Computed values

Formula; Space group; System; Theory; Local magnetic moment on Ge [μ_B]; Relaxation volume [Å³]; Shortest germanium-tantalum distance [Å]; Shortest germanium-aluminum distance [Å]
Ta2AlC; P63/mmc; Ge on Al's site; DFT-r2SCAN; 0; -1.2; 2.81; 3.14